First-principles data

[r2SCAN meta-GGA] Ta2Nb5 (R-3m): position of the reflectivity dip = 590 nm, reflectivity at the dip = 49 %
[r2SCAN+rVV10] SrZrSb2 (R3m): position of the reflectivity dip = 620 nm, reflectivity at the dip = 31 %
[r2SCAN meta-GGA] Sr2RhPd3As4 (P-4m2): position of the reflectivity dip = 400 nm, reflectivity at the dip = 27 %
[r2SCAN+U] Sr2CoTiO6 (P4/mmm): position of the reflectivity dip = 420 nm, reflectivity at the dip = 10 %
[r2SCAN meta-GGA] NiIr3Sb8 (P2/m): position of the reflectivity dip = 670 nm, reflectivity at the dip = 44 %
[r2SCAN meta-GGA] Y2PtGa (P4/mmm): position of the reflectivity dip = 410 nm, reflectivity at the dip = 41 %
[r2SCAN meta-GGA] Sr3Pt2P4 (C2/m): position of the reflectivity dip = 680 nm, reflectivity at the dip = 32 %
[r2SCAN meta-GGA] ScHfRhPd (F-43m): position of the reflectivity dip = 480 nm, reflectivity at the dip = 26 %